DFT results

Calculations on the B–Sc pair replacing two host Al atoms at the 180° domain wall lying in the (21-30) plane of wurtzite (P6_3mc) AlN (IDB* inversion domain boundary, kinks every 2½ unit cells, wall step by motion of these kinks, defect charge 0, positions (0.333, 0.667, 0) and (-0.667, -0.333, 0) in units of the nonpolar parent's lattice vectors, 1 defect per 82 Å² of wall) with r²SCAN on r²SCAN+rVV10 geometries (remark: not checked against measurements) yield a binding energy to the wall (positive if they attract) of 0.267 eV and a size of its energy difference between the two domains of 0.000 eV. With r²SCAN+rVV10, we obtain for the reaction O-[C3H9Si]* + MoO2Cl2 → O-MoOCl2(O[C3H9Si])* at a full inhibitor layer of (dimethylamino)trimethylsilane (bound by SiMe3(NMe2) + H* → SiC3H9* + C2H7N; 2.5 per nm²) on α-cristobalite SiO2(101) surface with a single-silanol density of 4.9 nm⁻² (1.63 nm² supercell) a reacting Si-O distance at the transition state (shorter of two) of 2.04 Å, a reacting Si-O distance at the transition state (longer of two) of 2.15 Å and a reacting Mo-O distance at the transition state of 2.11 Å. With ωB97M-V//ωB97X-D3(BJ), we obtain for the gas-phase oxygen transfer MoOF4 + CO → MoF4 + CO2 (remark: spin-contaminated) a Eckart tunneling factor at the highest transition state (100 °C, singlet path) of 1.5, a Eckart tunneling factor at the highest transition state (200 °C, singlet path) of 1.3, a Eckart tunneling factor at the highest transition state (300 °C, singlet path) of 1.2 and a Eckart tunneling factor at the highest transition state (400 °C, singlet path) of 1.1. Calculations on the adsorbed product of the step H2S → SH* + H* (H2S dissociates at a bond to H) on O-precovered Ru(0001) (0.25 ML, hcp sites, 2×2) (surface concentration Γ = 0.99 nm⁻²) with r²SCAN on r²SCAN+rVV10 geometries (remark: the product may have lower forms) yield a work function with the adsorbate of 4.95 eV. With optB88-vdW//rev-vdW-DF2, we obtain for the reaction CH3CH2CH2CH2* → CH3CH2CH2CH* + H* on Ni(111) (remark: the same calculation in rev-vdW-DF2 missed its lab check) an activation barrier from the adsorbed reactant of 0.46 eV. Calculations on the gas-phase dissociative ionization e⁻ + YCl3(SMe2) → YCl2(SMe2)⁺ + Cl + 2 e⁻ with PBE0-D3(BJ)//ωB97X-D3(BJ) (remark: not checked against measurements) yield a thermochemical threshold energy at 0 K of 11.05 eV. Calculations on a Zn atom (bonded to 3 O and 1 H; to 4 O without the defect; 1.69 Å from the defect) at an O vacancy holding two H (charge +2; as one H on metal and a hydroxyl; the missing O was bonded to 1 In and 3 Zn; nearest metals Zn at 1.9 Å, Zn at 2.0 Å, Zn at 2.4 Å, In at 2.6 Å and Ga at 3.1 Å) in amorphous multicomponent oxide with In, Ga and Zn cations in a mole ratio of 1:1:4 with r²SCAN (remark: not checked against measurements; a learned potential made the glass; without the cell's charged background, about 0.2 eV higher per unit of positive charge; with the core hole its sign may differ) yield an initial-state Zn 1s binding-energy shift (relative to its element's mean in the defect-free film) of 1.03 eV and an initial-state Zn 1s binding-energy shift (relative to the same atom without the defect) of 0.95 eV. Calculations on a Si atom (bonded to 1 H at 1.49 Å, 1 O at 1.63 Å and 2 Si at 2.29 to 2.31 Å; bonded to the added H; 2.3 Å into the Si from the interface) at an O vacancy with added H (charge -1; 1.1 Å into the Si from the interface) in a stack of structural model 2 of SiO2 on (001)-oriented Si with r²SCAN ΔSCF on HSE06 geometries (remark: atoms' shifts narrowly missed their lab check; one small model of the interface; the passivant doesn't stay bonded at the defect; the frozen core made Si's shifts 12% too large in test molecules) yield a core-level Si 2p binding-energy shift (relative to the same atom without the defect) of -0.76 eV.